monoclinic ZrO2, Nb_Zr-Si_Zr, charge 0, spin 1/2, about C1 symmetry, nucleus: Zr with 7 O at 2.03 to 2.31 Å, 3.94 Å from the atom with the most spin; PBEsol on HSE06 geometries (remark: hardly checked against measurements for such a metal; the isotropic part is numerically unsure by about 3 MHz; the isotropic part lacks core polarization); ⁹¹Zr isotropic hyperfine coupling constant: -7.71 MHz
HfZrO4 [Pc], Al_Zr-W_Hf, polar orthorhombic phase, Hf and Zr in alternate (001) planes, charge -3, spin 1, about C1 symmetry, nucleus: Zr with 7 O at 2.06 to 2.45 Å and 1 W at 2.77 Å, 2.77 Å from the atom with the most spin; DD-PBE0 on HSE06 geometries (remark: hardly checked against measurements for such a metal; the isotropic part is numerically unsure by about 3 MHz; the isotropic part lacks core polarization); ⁹¹Zr isotropic hyperfine coupling constant: 4.06 MHz
zircon-type ZrSiO4, P_Si-V_Si, charge 0, spin 1/2, about Cs symmetry, nucleus: Zr with 8 O at 2.11 to 2.26 Å, 2.15 Å from the atom with the most spin; r2SCAN on HSE06 geometries (remark: the isotropic part is numerically unsure by about 3 MHz; the isotropic part lacks core polarization; in a test radical the isotropic part was over 25% off the all-electron value); ⁹¹Zr isotropic hyperfine coupling constant: 4.62 MHz